Calculated properties

Calculations on ordered Si₀.₅Ge₀.₂₅Sn₀.₂₅ (R3m) with DFT-PBEsol yield a N(E) within ~0.2 eV of E_F of 0.071 states/eV per atom.

Calculations on MnFeNi₆ (P4/mmm) (+1.6% biaxial strain in the (001) plane, other dimensions held) with WC yield a N(E) within ~0.2 eV of E_F of 0.731 states/eV per atom, a spin polarization near the Fermi level of -42.44 % and a largest local magnetic moment (spin contribution) of 3.330 μ_B.

With DFT-PBE, we obtain for OsFeNi₆ (C2/m) (-3% biaxial strain in the (001) plane) a magnetization M of 0.6 Bohr magnetons per atom.

With GFN1-xTB (tight binding), we obtain for a sheet of NbSe2 a N(E) within ~0.2 eV of E_F of 1.244 states/eV per atom.